Calculated properties

| Formula | System | Functional | Remark | Result |
|---|---|---|---|---|
| gas-phase reaction RuF → Ru + F | - | a collision-limit estimate on CCSD(T)//PBE0-D3(BJ) | not checked against measurements; spin-orbit coupling is treated only roughly | log10 of an upper bound on the high-pressure rate constant in s⁻¹ at 200 °C -28.1; log10 of an upper bound on the high-pressure rate constant in s⁻¹ at 300 °C -20.5; log10 of an upper bound on the high-pressure rate constant in s⁻¹ at 400 °C -15.2 |
| gas-phase reaction BMe2(OEt) → BMe(OEt) + Me | - | a collision-limit estimate on CCSD(T)//PBE0-D3(BJ) | not checked against measurements | log10 of an upper bound on the high-pressure rate constant in s⁻¹ at 200 °C -27.9; log10 of an upper bound on the high-pressure rate constant in s⁻¹ at 300 °C -19.7; log10 of an upper bound on the high-pressure rate constant in s⁻¹ at 400 °C -14.0 |
| the gas-phase reaction GeCl2(NCMe) → GeCl2 + MeCN | NCMe: acetonitrile | a collision-limit estimate on PBE0-D3(BJ) | not checked against measurements | log10 of an upper bound on the high-pressure rate constant in s⁻¹ at 200 °C 11.2; log10 of an upper bound on the high-pressure rate constant in s⁻¹ at 300 °C 12.2; log10 of an upper bound on the high-pressure rate constant in s⁻¹ at 400 °C 12.8 |
| gas-phase reaction AlBr3(OH2) → AlBr3 + H2O | - | a collision-limit estimate on r²SCAN-D4//PBE0-D3(BJ) | not checked against measurements | log10 of an upper bound on the high-pressure rate constant in s⁻¹ at 200 °C 4.9; log10 of an upper bound on the high-pressure rate constant in s⁻¹ at 300 °C 6.9; log10 of an upper bound on the high-pressure rate constant in s⁻¹ at 400 °C 8.3 |
| the gas-phase reaction WEtCl5 → WCl5 + Et | - | a collision-limit estimate on CCSD(T)//PBE0-D3(BJ) | not checked against measurements; spin-orbit coupling is treated only roughly | log10 of an upper bound on the high-pressure rate constant in s⁻¹ at 200 °C 9.0; log10 of an upper bound on the high-pressure rate constant in s⁻¹ at 300 °C 10.8; log10 of an upper bound on the high-pressure rate constant in s⁻¹ at 400 °C 12.0 |
| gas-phase reaction TiF4(PMe3) → TiF4 + PMe3 | - | a collision-limit estimate on ωB97M(2)//PBE0-D3(BJ) | not checked against measurements | log10 of an upper bound on the high-pressure rate constant in s⁻¹ at 200 °C 10.7; log10 of an upper bound on the high-pressure rate constant in s⁻¹ at 300 °C 11.9; log10 of an upper bound on the high-pressure rate constant in s⁻¹ at 400 °C 12.8 |
| gas-phase reaction CHCl3 → CCl3 + H | - | a collision-limit estimate on r²SCAN-D4//PBE0-D3(BJ) | not checked against measurements | log10 of an upper bound on the high-pressure rate constant in s⁻¹ at 200 °C -23.2; log10 of an upper bound on the high-pressure rate constant in s⁻¹ at 300 °C -16.2; log10 of an upper bound on the high-pressure rate constant in s⁻¹ at 400 °C -11.2 |
| gas-phase reaction [MoBr4]2 → 2 MoBr4 | - | a collision-limit estimate on r²SCAN-D4//PBE0-D3(BJ) | not checked against measurements; a ground state's spin is unsure; at the collision or kT/h limit | log10 of an upper bound on the high-pressure rate constant in s⁻¹ at 200 °C 13.0 |